SevenNet-0 (machine-learned potential) predicts that Y3IrCuNiAl3 (P-6) has a G_VRH of 21.40 GPa, an isotropic Young's modulus in the Voigt–Reuss–Hill (VRH) scheme of 59.52 GPa, a Γ-point frequency of the computational cell's topmost phonon branch of 295.7 1/cm, a formation energy referenced to the P-62m phases of Y3IrNi2Al3 and Y3IrCu2Al3 of -2.052 meV per atom, a polycrystalline Poisson's ratio ν (Hill average) of 0.391 and an aggregate compressional wave velocity V_P of 4.322 km s⁻¹.